DFT results

compound & space group & system & theory & magnetic moment [μB per atom] \\
\hline
CaCu5-type LaNi$_{5}$ & No. 191 & - & BEEF-vdW & 0.23 \\
Hf2VS2Se4 & P-3m1 & +1.6% uniaxial strain along [0001] & DFT-LDA & 0.12 \\
Fe3Co4Ga & P4/mmm & - & WC & 1.76 \\
MnAu$_{2}$Ga & No. 225 & - & OFR2 & 1.01 \\